Within DFT-PBEsol, Ca₃Ta₂O₈ [C2/m] (remark: doubtful: two programs disagree under PBEsol) is found to have a hole effective mass mh* harmonically averaged over directions of 2.422 m0. Within rVV10, Sn₃O₂I₂ [C2/m] is found to have a hole effective mass mh* harmonically averaged over directions of 0.395 m0. Within DFT (r2SCAN), Fr₂TlInBr₆ [Fm3̄m] is found to have a hole effective mass mh* harmonically averaged over directions of 0.609 m0. LiRhSe₂ [R3m] was studied in TASK, where its hole effective mass mh* harmonically averaged over directions equals 1.536 m0.